With GGA-PBEsol, we obtain for the (010) surface of W2Si (space group Fddd) (6.3 Å film) a density of states N(E) averaged over approximately E<sub>F</sub> ± 0.2 eV of 0.798 states/eV per atom.
With vdW-DF-cx, we obtain for a (100) slab of MgLa<sub>2</sub>Ga<sub>2</sub> (thickness ≈ 8 Å, indices referred to the ordered cell, Sn substituted for the outermost Ga) a density of states N(E) averaged over approximately E<sub>F</sub> ± 0.2 eV of 0.905 states/eV per atom.
With SCAN+rVV10, we obtain for the (10-10) facet of Hf<sub>3</sub>NbAl<sub>2</sub> (space group P-3m1) (8.3 Å thick film) a density of states N(E) averaged over approximately E<sub>F</sub> ± 0.2 eV of 0.870 states/eV per atom.
Calculations on the (10-10) facet of Ba<sub>2</sub>Al (space group P-62m) (7.6 Å thick film) with DFT-LDA yield a density of states N(E) averaged over approximately E<sub>F</sub> ± 0.2 eV of 1.188 states/eV per atom.
With r²SCAN, we obtain for the (100) facet of Fe<sub>2</sub>TlSe<sub>2</sub> (space group I4/mmm) (5.4 Å thick film) a density of states N(E) averaged over approximately E<sub>F</sub> ± 0.2 eV of 0.413 states/eV per atom, a degree of spin polarisation around E<sub>F</sub> of -58.39 % and a highest spin magnetic moment among all atomic sites of 2.987 μ_B.
With GGA-PBEsol, we obtain for the (100) surface of H2V2O5 (space group C2/m) (6.0 Å film) a density of states N(E) averaged over approximately E<sub>F</sub> ± 0.2 eV of 0.349 states/eV per atom, a degree of spin polarisation around E<sub>F</sub> of 95.50 % and a highest spin magnetic moment among all atomic sites of 0.779 μ_B.
With r²SCAN+SOC, we obtain for the (110) facet of Ir<sub>2</sub>ZnAl (space group Fm-3m) (12.7 Å thick film) (remark: doubtful) a density of states N(E) averaged over approximately E<sub>F</sub> ± 0.2 eV of 0.489 states/eV per atom.
With r²SCAN, we obtain for a (010) film of Hf2Co2Zn (about 10 Å thick (on the ordered crystal's own axes), with Ni for the outermost Co) a density of states N(E) averaged over approximately E<sub>F</sub> ± 0.2 eV of 0.754 states/eV per atom.
With r²SCAN, we obtain for the (010) facet of Fe<sub>3</sub>B (triiron boride) (space group Pnma) (6.5 Å thick film) a density of states N(E) averaged over approximately E<sub>F</sub> ± 0.2 eV of 0.448 states/eV per atom, a degree of spin polarisation around E<sub>F</sub> of -39.45 % and a highest spin magnetic moment among all atomic sites of 2.832 μ_B.
Calculations on the (11-20) facet of NbAu<sub>2</sub>Ag (space group R3m) (7.3 Å thick film) with r²SCAN yield a density of states N(E) averaged over approximately E<sub>F</sub> ± 0.2 eV of 0.469 states/eV per atom.
Calculations on the (100) surface of ThCr2Si2-type HoFe2Si2 (space group I4/mmm) (film 3.9 angstroms in thickness) with v2-sregTM yield a density of states N(E) averaged over approximately E<sub>F</sub> ± 0.2 eV of 1.179 states/eV per atom, a degree of spin polarisation around E<sub>F</sub> of -34.31 % and a highest spin magnetic moment among all atomic sites of 3.724 μ_B.
With r²SCAN+D3(BJ)-ATM, we obtain for the (110) surface of TiTa4Mo5 (space group P4/mmm) (4.5 Å film) (remark: doubtful) a density of states N(E) averaged over approximately E<sub>F</sub> ± 0.2 eV of 1.381 states/eV per atom.
Calculations on the (11-20) facet of Ba<sub>3</sub>Au (space group R-3m) (11.5 Å thick film) with DFT-LDA yield a density of states N(E) averaged over approximately E<sub>F</sub> ± 0.2 eV of 0.845 states/eV per atom.
With rev-vdW-DF2, we obtain for ZrAg<sub>2</sub>In (space group Fm-3m) a density of states N(E) averaged over approximately E<sub>F</sub> ± 0.2 eV of 0.377 states/eV per atom and a mean Fermi velocity ⟨v<sub>F</sub>⟩ of 6.424 10⁵ m/s.
Calculations on a (110) slab of Hf<sub>5</sub>RuRh<sub>4</sub> (ca. 9 Å thick, outermost rhodium exchanged for nickel) with SOGGA yield a density of states N(E) averaged over approximately E<sub>F</sub> ± 0.2 eV of 0.891 states/eV per atom.
With TM, we obtain for the (110) facet of MoPd<sub>8</sub> (space group I4/mmm) (11.6 Å thick film) a density of states N(E) averaged over approximately E<sub>F</sub> ± 0.2 eV of 0.956 states/eV per atom.
Calculations on the (010) facet of Sc<sub>6</sub>NiZn<sub>5</sub> (space group Cmmm) (6.9 Å thick film) with HISS yield a density of states N(E) averaged over approximately E<sub>F</sub> ± 0.2 eV of 0.777 states/eV per atom.
With DFT-LDA, we obtain for the (010) surface of Ti6C5O (space group C2/m) (13.6 Å film) a density of states N(E) averaged over approximately E<sub>F</sub> ± 0.2 eV of 0.392 states/eV per atom.
Calculations on V<sub>2</sub>S (space group P4/nmm) with r²SCAN yield a density of states N(E) averaged over approximately E<sub>F</sub> ± 0.2 eV of 0.685 states/eV per atom.
Calculations on Sc<sub>2</sub>SiSe (space group R-3m) with r²SCAN+SOC yield a density of states N(E) averaged over approximately E<sub>F</sub> ± 0.2 eV of 0.186 states/eV per atom and a mean Fermi velocity ⟨v<sub>F</sub>⟩ of 5.514 10⁵ m/s.
With LDA (VWN), we obtain for HfTiS<sub>2</sub>Se<sub>2</sub> (space group P2/m) a density of states N(E) averaged over approximately E<sub>F</sub> ± 0.2 eV of 0.157 states/eV per atom.
Calculations on a (110) slab of MgYPt<sub>2</sub> (ca. 7 Å thick, outermost magnesium exchanged for cadmium) with HSE03+SOC yield a density of states N(E) averaged over approximately E<sub>F</sub> ± 0.2 eV of 0.237 states/eV per atom.
Calculations on the (010) facet of LaPdGa<sub>2</sub>Si (space group Imm2) (12.6 Å thick film) with HSE yield a density of states N(E) averaged over approximately E<sub>F</sub> ± 0.2 eV of 0.320 states/eV per atom.
Calculations on a two-dimensional structure of OsO<sub>2</sub>Cl<sub>2</sub> (space group I4/mmm) (1L) with r²SCAN+D3(BJ) (remark: doubtful) yield a density of states N(E) averaged over approximately E<sub>F</sub> ± 0.2 eV of 0.601 states/eV per atom, a degree of spin polarisation around E<sub>F</sub> of -47.49 % and a highest spin magnetic moment among all atomic sites of 0.428 μ_B.